Computed values

## NiRuCu3 (Imm2)
DFT-r2SCAN results
V/N: 12 Å³/atom